a free-standing (001) slab of tetragonal (P42/nmc) Hf0.5Zr0.5O2 with 4 cation layers ((hkl) relative to a 3.6 Å × 3.6 Å × 5.2 Å cell, planes alternately Hf and Zr, in-plane lattice parameters relaxed, areas from the bulk cut, adsorbate-free) was studied in r²SCAN on r²SCAN+rVV10 geometries (remark: not checked against measurements; the film left that phase as it relaxed, and what it became depends on the search), where its slab energy in excess of the bulk crystal divided by the total area of both surfaces equals 0.837 J m⁻².
Within one-shot HSE06 on r²SCAN+rVV10 orbitals and geometries, a free-standing (101) film of 8 cation layers cut from polar orthorhombic (Pca21) ZrO2 (polar axis c, with 3 × (O replaced by 2 F) on each face per 37 Å² cell) (remark: not checked against measurements; includes the effect of the field from its faces' net charge; it may have no barrier to the lower form; only metastable) is found to have an area-normalized excess energy ΔE/2A (average of both faces, relative to the crystal and free HF and H2O at 0 K) of -0.907 J m⁻² and a formation energy relative to bulk monoclinic P21/c and gas-phase HF and H2O at 0 K of -200.2 meV per cation.